{"formula": "Pd2Si", "sg": "#225", "xc": "PET-OMAD-S (machine-learned potential)", "heat of formation [eV atom⁻¹]": -0.70, "observed": "Pd2Si (P-62m): formation enthalpy = -240 kJ/mol, or -0.828 eV/atom (298 K)"}